First-principles data

Task: estimate the PBEsol (partly with r2SCAN force constants) + T-matrix and Boltzmann transport result for B on Al's site in zinc-blende AlP (F-43m) (neutral, 1e20 defects/cm³) (remark: the same calculation in r2SCAN missed its lab check).
Answer: average phonon-defect scattering rate at 1 THz due to force-constant changes only 0.061 ns⁻¹, average phonon-defect scattering rate at 1.5 THz due to force-constant changes only 0.36 ns⁻¹, average phonon-defect scattering rate at 2 THz due to force-constant changes only 1.5 ns⁻¹, average phonon-defect scattering rate at 3 THz due to force-constant changes only 18 ns⁻¹, average phonon-defect scattering rate at 4 THz due to force-constant changes only 67 ns⁻¹ and average phonon-defect scattering rate at 6 THz due to force-constant changes only 100 ns⁻¹

Task: estimate the PBEsol (partly with r2SCAN force constants) + T-matrix and Boltzmann transport result for a substitutional vanadium impurity in diamond cubic silicon (Fd-3m) (charge state -1, 2 unpaired electrons, free-carrier scattering neglected, defect concentration 1 × 10²⁰ cm⁻³) (remark: the same calculation in r2SCAN missed its lab check on dopants that give free carriers; leaves out scattering by the defect's spin or reorientation; from a small supercell, whose images affect the defect strongly).
Answer: average phonon-defect scattering rate at 1 THz due to force-constant changes only 0.31 ns⁻¹, average phonon-defect scattering rate at 1.5 THz due to force-constant changes only 1.8 ns⁻¹, average phonon-defect scattering rate at 2 THz due to force-constant changes only 7.5 ns⁻¹, average phonon-defect scattering rate at 3 THz due to force-constant changes only 280 ns⁻¹, average phonon-defect scattering rate at 4 THz due to force-constant changes only 150 ns⁻¹ and average phonon-defect scattering rate at 6 THz due to force-constant changes only 100 ns⁻¹

Task: estimate the r2SCAN + T-matrix and Boltzmann transport result for the Mg_i defect in sapphire (alumina) (1E20 defects/cc, defect charge +2, free-carrier scattering off) (remark: this method missed its lab check on dopants that give free carriers; the defect's scattering is probably a little low).
Answer: average phonon-defect scattering rate at 2 THz due to force-constant changes only 0.64 ns⁻¹, average phonon-defect scattering rate at 3 THz due to force-constant changes only 3.3 ns⁻¹, average phonon-defect scattering rate at 4 THz due to force-constant changes only 11 ns⁻¹, average phonon-defect scattering rate at 6 THz due to force-constant changes only 93 ns⁻¹, average phonon-defect scattering rate at 8 THz due to force-constant changes only 170 ns⁻¹ and average phonon-defect scattering rate at 12 THz due to force-constant changes only 190 ns⁻¹

Task: estimate the PBEsol (partly with r2SCAN force constants) + T-matrix and Boltzmann transport result for the Sc_Mg defect in rock-salt magnesium oxide (1E20 defects/cc, defect charge +1, free-carrier scattering off) (remark: the same calculation in r2SCAN missed its lab check on dopants that give free carriers; the defect's scattering is probably a little low).
Answer: average phonon-defect scattering rate at 2 THz due to force-constant changes only 0.037 ns⁻¹, average phonon-defect scattering rate at 3 THz due to force-constant changes only 0.19 ns⁻¹, average phonon-defect scattering rate at 4 THz due to force-constant changes only 0.62 ns⁻¹, average phonon-defect scattering rate at 6 THz due to force-constant changes only 3.0 ns⁻¹, average phonon-defect scattering rate at 8 THz due to force-constant changes only 26 ns⁻¹ and average phonon-defect scattering rate at 12 THz due to force-constant changes only 120 ns⁻¹

Task: estimate the PBEsol (partly with r2SCAN force constants) + T-matrix and Boltzmann transport result for K on Ga's site in zinc-blende GaAs (F-43m) (charge -2, K relaxed off the site, no free-carrier scattering, 1e20 defects/cm³) (remark: the same calculation in r2SCAN missed its lab check on dopants that give free carriers; the defect's scattering is probably a little low; from a small supercell, whose images affect the defect strongly; rough, as an atom is too loosely held to be harmonic).
Answer: average phonon-defect scattering rate at 0.5 THz due to force-constant changes only 0.52 ns⁻¹, average phonon-defect scattering rate at 1 THz due to force-constant changes only 160 ns⁻¹, average phonon-defect scattering rate at 1.5 THz due to force-constant changes only 90 ns⁻¹, average phonon-defect scattering rate at 2 THz due to force-constant changes only 90 ns⁻¹, average phonon-defect scattering rate at 3 THz due to force-constant changes only 75 ns⁻¹ and average phonon-defect scattering rate at 4 THz due to force-constant changes only 120 ns⁻¹

Task: estimate the HSE06 (partly with r2SCAN force constants) + T-matrix and Boltzmann transport result for Pt on C's site in 3C-SiC (F-43m) (charge +2, no free-carrier scattering, 1e20 defects/cm³) (remark: the same calculation in r2SCAN missed its lab check on dopants that give free carriers; the defect's scattering is probably a little low; from a small supercell, whose images affect the defect strongly).
Answer: average phonon-defect scattering rate at 2 THz due to force-constant changes only 0.13 ns⁻¹, average phonon-defect scattering rate at 3 THz due to force-constant changes only 0.76 ns⁻¹, average phonon-defect scattering rate at 4 THz due to force-constant changes only 4.0 ns⁻¹, average phonon-defect scattering rate at 6 THz due to force-constant changes only 200 ns⁻¹, average phonon-defect scattering rate at 8 THz due to force-constant changes only 100 ns⁻¹ and average phonon-defect scattering rate at 12 THz due to force-constant changes only 91 ns⁻¹

Task: estimate the r2SCAN + T-matrix and Boltzmann transport result for C on Ga's site in β-Ga2O3 (C2/m) (tetrahedral Ga site, charge +1, C relaxed off the site, no free-carrier scattering, 1e20 defects/cm³) (remark: this method missed its lab check on dopants that give free carriers; the defect's scattering is probably a little low; the longest shear waves are probably too slow).
Answer: average phonon-defect scattering rate at 1 THz due to force-constant changes only 0.77 ns⁻¹

Task: estimate the PBEsol (partly with r2SCAN force constants) + T-matrix and Boltzmann transport result for the Zn_i defect in wurtzite aluminum nitride (neutral defects at 1e20 cm⁻³) (remark: the same calculation in r2SCAN missed its lab check).
Answer: average phonon-defect scattering rate at 2 THz due to force-constant changes only 0.44 ns⁻¹, average phonon-defect scattering rate at 3 THz due to force-constant changes only 3.1 ns⁻¹, average phonon-defect scattering rate at 4 THz due to force-constant changes only 37 ns⁻¹, average phonon-defect scattering rate at 6 THz due to force-constant changes only 130 ns⁻¹, average phonon-defect scattering rate at 8 THz due to force-constant changes only 170 ns⁻¹ and average phonon-defect scattering rate at 12 THz due to force-constant changes only 160 ns⁻¹